Computed values

Calculations on Ge₂SiTi₃Zr₃ [#189] with r2SCAN meta-GGA yield an occupation n_4d per Zr atom of 3.2, a DOS-weighted average of E − E_F over occupied Zr 4d states of -1.56 eV, an occupation n_3d per Ti atom of 2.9, a DOS-weighted average of E − E_F over occupied Ti 3d states of -1.26 eV, an occupation n_4s per Ge atom of 1.3 and a DOS-weighted average of E − E_F over occupied Ge 4s states of -8.75 eV.
Calculations on Mn₄O₁₃Sr₇ [#14] with HSE06 hybrid DFT yield a theoretical E_g^dir of 3.65 eV.
Calculations on Y4OsCl4 [C2/c] with HSE06 hybrid DFT yield a theoretical E_g of 1.3 eV.
With r2SCAN shifted to the HSE06 gap, we obtain for La2Np2O7 [Fd-3m] an α at 589 nm (direct transitions only) of 0.00 per μm and a theoretical maximum power conversion efficiency of a 0.5 μm thick solar cell from direct absorption of 8.6 %.
Calculations on IrPdTe₄ [#10] with r2SCAN+rVV10 yield a zz component of the Pd electric-field-gradient tensor in its principal axis system of 3.80 ×10²¹ V/m², a (V_xx − V_yy)/V_zz at the Pd site of 0.52, a magnitude of C_Q(Pd) of 60.7 MHz and a position of the highest-frequency peak in the palladium NQR spectrum of 17.4 MHz.
With r2SCAN meta-GGA, we obtain for Ca₃CuIr [#59] an optical dielectric constant (real part, 633 nm) of -1.1 and an imaginary part of the relative permittivity at 633 nm of 12.
Calculations on GaIn₅Zr₆ [#71] with r2SCAN meta-GGA yield an unscreened Drude plasma energy of 4.38 eV, a smallest principal Drude plasma energy ħω_p of 3.50 eV, a lowest volume plasmon energy E_p of 14.50 eV, a solar absorptance at zero transmittance of 47 %, a luminous transmittance of a 10 nm thick film of 28 % and a width of the hyperbolic frequency range of 0.00 eV.
Calculations on AgNdPb [#186] with r2SCAN meta-GGA yield a DOS at the Fermi level (SOC included) of 0.13 per eV per atom.